First-principles data

Calculations on ZnNiSb (F-43m, cubic) with HSE06 hybrid DFT yield a density of states within about 0.2 eV of the Fermi level of 0.297 states/eV per atom and a mean Fermi velocity of 10.78 10⁵ m/s.